Within GFN1-xTB (tight binding), gamma-trisilicon tetranitride (under biaxial strain of +1.6% in the (110) plane) is found to have a m_h* (harmonic average over directions) of 0.906 m_0, an elastic strain energy of 7.939 meV per atom and a ⟨σ_∥⟩ (tension positive) of 8.591 GPa.

Within MACE-MPA-0 (machine-learned potential), BaCaSn2O6 (#123) (under biaxial strain of -1.6% in the (001) plane) is found to have an elastic strain energy of 7.220 meV per atom and a ⟨σ_∥⟩ (tension positive) of -5.342 GPa.